[DD-r²SCANH with spin-orbit coupling] monoclinic yttrium oxyhydroxide: DD-r2SCANH minimum direct gap minus fundamental gap = 0.06 eV
[DD-r²SCANH with spin-orbit coupling] BrCsF [I4/mmm]: DD-r2SCANH minimum direct gap minus fundamental gap = 0.00 eV